LiNbO3 [Pnma, orthorhombic] | GGA-PBE (remark: doubtful: it includes the strain energy of another functional's geometry) | energy relative to the Pm-3m phase -127.6 meV per atom
GaGeSbTe4 [I-4m2, tetragonal] | GGA-PBE | mean density of states in a window of roughly ±0.2 eV centred on EF 0.470 states/eV per atom
Pb2SnTiO6 [P4mm, tetragonal] | PET-OMat-S (machine-learned potential) | mean atomic volume 14 Å3/atom
TaTiSi4 [Amm2, orthorhombic] | GGA-PBEsol | ΔHf -0.5 eV atom⁻¹
HfZrSe4 [I-4m2, tetragonal], uniaxial strain ε = -3% along [001] | GGA-PBEsol | mean atomic volume 25 Å3/atom
W3Ru2Si10 [C2/m, monoclinic] | GGA-PBE | ΔHf -0.3 eV atom⁻¹
SrSc2TiO6 [R3, rhombohedral] | rigid-ion Morse (force field) | lowest optical phonon frequency at Γ (imaginary shown as negative) 134.4 cm⁻¹
HfTiNbN3 [P-3m1, trigonal] | GGA-PBEsol | mean density of states in a window of roughly ±0.4 eV centred on EF 0.396 states/eV per atom